Simulation summary

We ran harmonic transition-state theory on rev-vdW-DF2 on Al–Me-amd bond scission in Al(Me-amd)(C2H5)* to Al(C2H5)* + Me-amd* on the Al/Sc-terminated Al3Sc(111) slab (Me-amd: N,N'-dimethylacetamidinate) (remark: this method missed its lab check on barriers; DFT didn't follow the whole path) and found that its log10 of the forward rate constant in s⁻¹ at 200 °C is 8.5, its log10 of the forward rate constant in s⁻¹ at 300 °C is 9.1, its log10 of the forward rate constant in s⁻¹ at 400 °C is 9.6 and its log10 of the reverse rate constant in s⁻¹ at 300 °C, per site at unit coverages is 10.0.

We ran r2SCAN + Boltzmann transport with a constant mean free path on Cr3Si-type Nb3Sb (geometry optimized at the r²SCAN level) (remark: not checked against measurements) and found that its orbital magnetoresistance with the field perpendicular to the current (three-axis average, field × mean free path = 100 T nm) is 5.5 %, its orbital magnetoresistance with the field perpendicular to the current (three-axis average, field × mean free path = 1000 T nm) is 100 %, its orbital LMR at B × MFP = 100 T nm (mean of three axes) is 1.7 % and its orbital LMR at B × MFP = 1000 T nm (mean of three axes) is 18 %.